Calculated properties

Within HSE06 ΔSCF on r2SCAN geometries, a metal with a share of the trapped electrons at an O vacancy holding one H (charge -1; with two electrons trapped on metals) in amorphous indium zinc oxide with an atomic In:Zn ratio of 1:5 (remark: not checked against measurements; a learned potential made the glass; most sites may ionize in a larger cell; most sites are probably less stable than at charge +1) is found to have a 1-standard-deviation spread of the Zn 2p XPS chemical shift over the 6 sites at which that atom is zinc of 0.39 eV.
The nearest metal to an H on metal at interstitial H (charge -1) in amorphous In-Ga-Zn oxide (In:Ga:Zn = 4:1:1) was studied in r2SCAN ΔSCF (remark: not checked against measurements; a learned potential made the glass; some sites include a lasting rearrangement of the glass; most sites probably have a lower form), where its 1-standard-deviation spread of the Zn 2p XPS chemical shift over the 5 sites at which that atom is zinc equals 0.11 eV.